Computed values

When chalcopyrite cadmium tin arsenide (temperature: 600) is calculated with r2SCAN+rVV10, the proportion of heat-carrying phonon scattering due to four-phonon interactions in an r2SCAN BTE calculation at 600 K is 31.8 % and the thermal-conductivity-weighted median phonon mean free path at 600 K from r2SCAN BTE calculations is 93.2 nm.